crystal & space group & theory & volume [Å³ per atom] \\
\hline
CrB-type AlHf & - & DFT-PBEsol & 18.6 \\
Pd5Zn & P-62m & DFT-PBEsol & 14.4 \\